clean Ta-terminated θ-TaN(0001) surface with an adsorbed Zn_4 cluster, lowest-lying isomer found, unreacted with the support by r²SCAN+rVV10 (remark: this method missed its lab check; a larger cell may hold a lower, longer shape; the program warned about an electronic state; the slab's magnetism may be an artefact) → energy per atom to break the cluster up completely into isolated adatoms on the surface -0.04 eV, E_detach (one atom to an isolated adatom) -0.10 eV, formation energy per metal atom (reference: bulk metal) -0.53 eV, cluster binding energy per atom with respect to atoms in vacuum (> 0 if bound) 2.22 eV, reaction energy for dissociation into adsorbed fragments of 2 and 2 atoms 0.02 eV
aqueous cleavage of the Si-N bond of the silicon oxynitride cluster model Si(OSiH₃)(NH₂)₂-NHSiH₃ by HF with HCl, 3 additional explicit water molecules, 1 M preassociated etchant, associative pathway by r²SCAN-D4/SMD//B3LYP-D4 (remark: this method missed its lab check; the change with temperature is unreliable; probably overstates the barrier, as another protonated group would leave first; ωB97M-V's Si-N barriers are far below those from measured etch rates) → lg(k/s⁻¹) per bond from Eyring theory at 80 °C and c(preassociated etchant) = 1 mol/L 8.4
reaction Si2H6* → 2 SiH3* on Ni-terminated δ-Ni2Si(100) (axes b < a < c) precovered with 2.9 PF3 per nm², 1.05 nm² of surface per periodic cell by harmonic transition-state theory on rev-vdW-DF2 (remark: this method missed its lab check on clean surfaces' barriers; the barrier may be too high, as the path starts above the reactants' lowest state; the saddle has no imaginary mode on a rigid slab; the layer rearranges into a higher form than its reference, and a lower one may exist; the barrier may be too low, as DFT didn't follow the whole path; an earlier saddle may be higher) → log10 γ (reaction probability per gas-phase collision with the surface, no blocking by the layer, 300 °C) 0.0
amorphous In₂O₃, In atom (bonded to 6 O at 2.08 to 2.48 Å), quenched sample no. 5, free of defects by r²SCAN with semicore states (remark: such values missed their lab check, which had only other elements; a learned potential made the glass) → nuclear quadrupole interaction constant C_Q(¹¹⁵In) 239 MHz
C [Fd-3m, no. 227], pair made of substitutional aluminum and substitutional tin, ground-state structure at each charge state q by DD-r²SCAN → (+1/0) CTL above the VBM 3.35 eV, dε(+1/0)/dP, referenced to the VBM 10 meV/GPa, pressure dependence of the (+1/0) level depth below E_C, d(E_C − E_T)/dP -5 meV/GPa
otherwise H-saturated Si(110) surface, band of the rock of CH3 bonded to Ga (mixed with the rock of CH3 bonded to Si; the highest in wavenumber of 3 such; one mode per cell) at the reacting site after the step Ga(CH3)3(g) → Ga(CH3)2* + CH3* (at two bonded surface atoms (bare Si and bare Si)), cell covering 1.3 square nanometres by PBEsol (remark: not checked against measurements; the product may have lower forms; rough, from few k-points) → infrared band strength per cell, summed over the two in-plane axes 230 km/mol
fluorite CeO₂, rhodium on the cerium site, under the most favourable growth conditions for the dopant, Δμ_Rh = -0.41 eV and Δμ_Ce = -8.7 eV relative to the elemental phases by r²SCAN with HSE06 band edges (remark: not checked against measurements) → defect formation energy at the valence band maximum (q = 0) 3.02 eV, defect formation energy at the valence band maximum (q = -1) 5.05 eV, defect formation energy at the valence band maximum (q = -2) 7.58 eV, defect formation energy at the valence band maximum (q = -3) 10.05 eV, formation energy with the Fermi level at midgap 3.02 eV
SiCl4 adsorbed on Ru/Si-terminated CsCl-type RuSi(110) precovered with 3.1 PF3 per nm², 0.97 nm² cell by rev-vdW-DF2 → d_Cl–Si of the adsorbed species 2.04 Å
non-crystalline In–Ga–Zn oxide with [In]:[Ga]:[Zn] = 2:1:3, O atom (bonded to 1 In, 2 Ga and 1 Zn; 3.09 Å from the defect) at interstitial H (charge -1; as a hydroxyl; nearest metals Ga at 2.3 Å, In at 2.7 Å, Zn at 2.7 Å, In at 2.9 Å and In at 3.0 Å) by r2SCAN (remark: such values missed their lab check; a learned potential made the glass; the structure isn't a minimum in HSE06; it may ionize in a larger cell; metals trap two of the electrons, and in HSE06 such forms are almost never as stable as charge +1; the sign means little, as η is near 1) → C_Q(¹⁷O) -2.46 MHz, EFG asymmetry parameter η 0.95
clean (110) facet of RuO₂, ordered monolayer of the amine C6H7N (R-NH2 → RNH2*, R = phenyl), surface density 3.4 molecules per nm², 2 in each cell by r²SCAN+rVV10 on rev-vdW-DF2 geometries (remark: not checked against measurements; r2SCAN+rVV10's magnetism here may be an artefact) → work function Φ of the uncoated substrate 5.62 eV
bare monoclinic WO3(001), etch step CF4(g) → CF3 (on 1 O) + F (on 1 W) (CF4 breaking its C-F bond), 1.08 nm² cell by RPBE//r²SCAN+rVV10 (remark: not checked against measurements) → reactant adsorption energy before reaction (negative means binding) 0.29 eV, energy of reaction, separated reactants to product 0.88 eV
Co/Si-terminated CoSi₂(110) surface dosed with Co(acac)2 and then SiH₃CH₃ during thermal ALD of CoSi₂, doses: 10 Pa for 2 s then 100 Pa for 10 s, with 5 s purges, acac: acetylacetonate by a mean-field microkinetic model on RPBE//rev-vdW-DF2 (worse than guessing on published processes) (remark: this model missed its lab check; the model has no sink for the precursor's carbon, so any that stays limits growth; no growth of CoSi2, with solid C favoured; that may be false, as this functional puts deposition too far uphill) → net Co GPC at 200 °C 0.00 atoms/nm², net Si GPC at 200 °C 0.00 atoms/nm², net Co GPC at 300 °C 0.00 atoms/nm², net Si GPC at 300 °C 0.00 atoms/nm², net Co GPC at 400 °C 0.00 atoms/nm², net Si GPC at 400 °C 0.00 atoms/nm²
Ge/ZrN(100) (single adatom, bare surface) by rev-vdW-DF2 (remark: not checked against measurements; the program warned about an electronic state) → E_ad, free-atom reference (negative for exothermic adsorption) -4.129 eV
Rh solute atom at a CSL interface of Cu(111) and Ru(0001), area per solute 0.72 nm², surface cell ratio 13:12, relative rotation 16.1°, residual Ru strain -2.7% / -2.7% by PBEsol (remark: the same calculation in r2SCAN missed its lab check; an idealized interface, with no sites tried inside the Ru; the conductor would break within itself first) → Rice-Wang change in work of separation per solute atom, solute on the Cu fracture surface (negative if embrittling) 0.22 eV
GaN, pair made of fluorine on the nitrogen site and iron on the gallium site, charge +2, spin 5/2, about Cs symmetry, nucleus: N with 1 Fe at 1.92 Å and 3 Ga at 1.95 to 1.97 Å, 1.92 Å from the atom with the most spin by HSE06 → l = 1 component of the spin population in the atom's PAW sphere 0.119 electrons
GaAs, pair made of antisite gallium on the arsenic sublattice and antisite gallium on the arsenic sublattice, charge 0, spin 1, about Cs symmetry, nucleus: Ga with 3 As at 2.44 to 2.45 Å and 1 Ga at 2.57 Å, 2.57 Å from the atom with the most spin, mean of 2 alike by HSE06 (remark: the ground state is unsure; the isotropic part lacks core polarization) → ⁶⁹Ga isotropic hyperfine coupling 163 MHz, ⁶⁹Ga anisotropic hyperfine parameter b (A∥ = a + 2b) 34.7 MHz
lone W adatom on the Mg-alloyed Al(111) surface, with Mg in 25% of top-layer sites by transition-state theory on RPBE (remark: not checked against measurements; the adatom is metastable, as it's lower once it enters or rearranges the surface; functionals disagree on its spin; the added element's arrangement is assumed; the prefactor is assumed, and may be tenfold off) → exchange frequency per pathway with a surface atom at 25 °C 2.3e+10 s⁻¹, exchange frequency per pathway with a surface atom at 100 °C 8.8e+10 s⁻¹, exchange frequency per pathway with a surface atom at 250 °C 4.5e+11 s⁻¹
fluorinated wurtzite-phase ZnO(10-10) carrying 11.9 F/nm², F atom (bonded to 3 Zn of the surface) of reacted HF (split into F (on Zn) and H (on O)), coverage = 0.75/nm2 by r²SCAN ΔSCF on r²SCAN+rVV10 geometries (remark: not checked against measurements; the surface is metastable, as it has a lower form; other products may be lower) → F 1s binding energy shift relative to F bonded to H in gas-phase HF -2.78 eV, initial-state contribution to the F 1s core-level shift relative to F bonded to H in gas-phase HF 1.08 eV, final-state contribution to the F 1s core-level shift relative to F bonded to H in gas-phase HF -3.86 eV
the reaction Rh(EtCp)(cod)* → Rh(EtCp)* + cod* on Rh(111) precovered with 10.2 H per nm², 1.57 nm² cell, cod: 1,5-cyclooctadiene by rev-vdW-DF2 (remark: DFT didn't follow the whole path) → Rh-C bond length in the transition state (breaking bond) 2.23 Å, rigid-slab imaginary frequency at the first-order saddle point, given as a positive number 179 cm⁻¹, transition-state net Bader charge of the adsorbate 0.35 e, zero-point vibrational energy correction to the forward reaction barrier -0.16 eV
luzonite Ga₀.₇₅Al₀.₂₅As, hafnium on the gallium site, alloy with an ordered atomic arrangement by DD-RSH-CAM → r_min(Hf–As), charge state q = +1 2.59 Å, displacement of Hf from the lattice site in charge state +1 0.02 Å, r_min(Hf–As), charge state q = 0 2.60 Å, displacement of Hf from the lattice site in charge state 0 0.02 Å
the gas-phase protolysis Mo(CH3O)2Cl2 + CH3OH → Mo(CH3O)3Cl + HCl by PBE0-D3(BJ)//ωB97X-D3(BJ) (remark: the same calculation in ωB97M-V missed its lab check on transition metals' reaction enthalpies) → enthalpy change of the reaction at 298 K 26.7 kJ mol⁻¹
bare (110)-oriented Mo, band of the in-plane vibration of H bonded to three Mo (the highest in wavenumber of 3 such; 2 modes per cell) at the reacting site after the step SiH2* → SiH* + H* (earlier: SiH4 dissociates at its bond to H, then the fragment gives H to the face), cell covering 1.1 square nanometres by rev-vdW-DF2 (remark: not checked against measurements; the product may have lower forms) → IR intensity per cell with the field normal to the surface 0.3 km/mol
zinc-blende InP [F-43m], B on In's site next to interstitial H, charge 0, spin 1/2, about C3v symmetry, nucleus: In with 4 P at 2.56 to 2.57 Å, 10.76 Å from the atom with the most spin, mean of 3 alike by DD-PBE0 on HSE06 geometries (remark: this charge is never the stable one) → integrated spin magnetization in the atom's Voronoi volume 0.001 electrons
HF-mediated Ge–O bond scission in the SiGe model cluster Ge(SiH₃)₃-OH in water, 1 M etchant, +3 explicit H2O, direct reaction, no adduct formed by ωB97M-V/C-PCM//B3LYP-D4 (remark: this method missed its lab check) → Gibbs energy of activation at 25 °C taken as the largest increase from the reactants or any preceding minimum 78.3 kJ mol⁻¹, per-bond log10 TST rate (rate in s⁻¹) for 1 M etchant at T = 25 °C -0.9
MgO, sulfur on the oxygen site, charge +1, spin 1/2, about D2h symmetry, nucleus: Mg with 5 O at 1.95 to 2.14 Å and 1 S at 2.31 Å, 2.31 Å from the atom with the most spin, mean of 2 alike by r²SCAN on HSE06 geometries (remark: the isotropic part lacks core polarization) → isotropic hyperfine constant a(²⁵Mg) 1.63 MHz, ²⁵Mg axial hyperfine parameter b (A∥ = a + 2b) -0.03 MHz
non-crystalline In–Ga–Zn oxide with [In]:[Ga]:[Zn] = 2:3:1, O atom (bonded to 2 In and 2 Ga; 2.70 Å from the defect) at an O vacancy with one H 2.6 Å away (charge -1; as H on metal; the missing O was bonded to 3 In; the metals nearest to the vacant site are In at 1.5 Å, In at 2.0 Å, In at 2.3 Å, Ga at 3.1 Å and Zn at 3.2 Å) by r2SCAN (remark: such values missed their lab check; a learned potential made the glass; metals trap two of the electrons, and in HSE06 such forms are almost never as stable as charge +1) → C_Q(¹⁷O) 4.32 MHz, EFG asymmetry parameter η 0.51
theta-Al₂O₃, diffusion of oxygen-site sulfur via oxygen vacancies, path: the lowest for long-range travel along one line, charge +2 by PBEsol (remark: a rival form or path lies close; not checked against measurements) → lowest principal component of the activation elastic dipole tensor, transition state minus the orientation average of the ground state (positive if the crystal expands) -19.3 eV, intermediate principal value of the saddle-point elastic dipole tensor relative to the orientation-averaged ground state (positive = expansive) 4.1 eV, largest eigenvalue of ΔP_ij = P_ij(saddle) − ⟨P_ij(ground state)⟩ averaged over orientations (positive for lattice expansion) 6.3 eV
NH₂/β-Si₃N₄(10-10) (clean surface), 0.76 intact molecules per nm² by r²SCAN+rVV10 (remark: a bond of the surface opens) → shortest N(adsorbate)-Si(surface) bond length 1.69 Å, largest Δd(N-H) on adsorption -0.020 Å
W on Zn's site near the interface of amorphous Al2O3 on amorphous InGaZn4O7, 6.9 Å into the amorphous InGaZn4O7 from interface 1 by r2SCAN (remark: one site in one model; shallow levels aren't counted) → stable charge state across the a-InGaZn₄O₇ band gap 4 e
non-crystalline In–Ga–Zn oxide with [In]:[Ga]:[Zn] = 3:1:1, O atom (bonded to 3 In and 1 Ga; 3.59 Å from the defect) at an O vacancy holding two H (charge +2; as one H on metal and a hydroxyl; the missing O was bonded to 4 In; nearest metals In at 2.1 Å, In at 2.5 Å, In at 2.6 Å, In at 3.1 Å and In at 3.7 Å) by LAK on r²SCAN geometries (remark: such values missed their lab check; a learned potential made the glass) → C_Q(¹⁷O) 2.24 MHz
non-crystalline In-Ga oxide of metal composition In:Ga = 1:2, O atom (bonded to 2 In and 2 Ga; 2.44 Å from the defect) at an O vacancy (charge 0; the missing O was bonded to 1 In and 2 Ga; nearest metals Ga at 1.5 Å, In at 1.5 Å, Ga at 2.5 Å, Ga at 3.3 Å and In at 3.4 Å) by LAK on r²SCAN geometries (remark: such values missed their lab check; a learned potential made the glass) → C_Q(¹⁷O) 2.82 MHz
non-crystalline Ga-Zn oxide of metal composition Ga:Zn = 1:5, O atom (bonded to 1 Ga and 2 Zn; 3.44 Å from the defect) at an O vacancy (charge 0; the missing O was bonded to 4 Zn; nearest metals Zn at 1.3 Å, Zn at 1.7 Å, Zn at 1.8 Å, Zn at 2.9 Å and Zn at 3.5 Å) by r2SCAN (remark: such values missed their lab check; a learned potential made the glass) → C_Q(¹⁷O) 5.06 MHz, EFG asymmetry parameter η 0.37